DFT results

Compound, Symmetry, Theory, Result, experiment
1T-HfS2, P-3m1, HSE06+D3, theoretical E_g^dir 2.67 eV; ρ 6.32 g cm⁻³; decomposition energy (negative if stable) -80 meV/atom, "density 6.03 g/cm³ (hexagonal, theoretical density)"
TiNbO4, I-4m2, DFT (r2SCAN), volume 12 Å^3/atom, -
Fe5Co2Ni, I4/mmm, DFT (r2SCAN), theoretical E_g 0.0 eV, -
Lu3HfV3OsB16, Pm, hybrid DFT (HSE06), net spin moment 0.0 μ_B/atom, -